Computed values

Compound & System & Functional & Remark & Calculated bandgap shift of the undoped host with the same number of added electrons and a uniform compensating background [eV] & Absorption-edge blueshift for the pristine host with as many added electrons and a uniform compensating background [eV] & Optical effective mass of the undoped host with the same number of electrons added in a jellium background [m_0] & Unscreened ħω_p (undoped host, same electron count, jellium background) [eV] \\
\hline
InGaZnO$_4$ (R3m) doped with silicon to 4.9×10²⁰ atoms/cm³ (4% of the gallium sites) & crystal with Ga and Zn in separate layers, periodic array of neutral dopants, at the undoped r2SCAN lattice, no spin-orbit coupling & LAK on r2SCAN geometries & the same calculation in HSE06 missed its lab check & 0.006 & 0.773 & 0.359 & 1.37 \\